DFT results

With r2SCAN, we obtain for RhAl5 (#140) a unscreened plasma energy of free electrons of 3.09 eV, a least unscreened plasma energy over polarisations of 2.90 eV, a lowest plasmon of 17.51 eV, a sunlight absorbed by an opaque piece of 43 %, a daylight through a 10 nm film of 16 % and a width of hyperbolic range of 0.00 eV.
With r2SCAN, we obtain for HfPd4Pt3 (Immm) a unscreened plasma energy of free electrons of 4.11 eV, a least unscreened plasma energy over polarisations of 3.25 eV, a lowest plasmon of 22.33 eV, a plasmonic quality −ε1/ε2 at 633 nm of 0.19, a sunlight absorbed by an opaque piece of 35 % and a daylight through a 10 nm film of 15 %.